Formula	System	Functional	Remark	Electric quadrupole coupling constant C_Q of the O-17 nucleus [MHz]
amorphous InGaZnO4 (cooled at 3 K/ps)	O atom (bonded to 1 In, 1 Ga and 1 Zn; 2.85 Å from the defect) at interstitial H (charge -1; as H on metal; nearest metals Zn at 1.8 Å, In at 2.0 Å, Zn at 2.1 Å, Ga at 3.1 Å and Ga at 3.4 Å)	HSE06 on r2SCAN geometries	such values missed their lab check; a learned potential made the glass; usually not the lowest form at this charge; includes a lasting rearrangement of the glass	-4.19